Simulation summary

Within HSE06 ΔSCF on r2SCAN+rVV10 geometries, a surface Hf atom (bonded to 6 O, and to N of the adsorbate; 3.0 Å below the adsorbate-free surface's top heavy atom) beside the adsorbed product of the step O-H* + Hf(NMe2)4 → O-Hf(NMe2)3* + HNMe2 on amorphous HfO2 bearing 6.7 OH groups per square nanometer (coverage 0.84 per nm²) (remark: its lab check passed, but had no case like this; one small patch, and a learned potential made the glass; its calibration, in a metal, may not carry over; the product may have lower forms; less sure for a transition metal in a compound) is found to have a Hf 4f7/2 core-electron binding energy (CEBE) from the adsorbate-free substrate's vacuum level on a scale anchored to one measured line of 21.06 eV.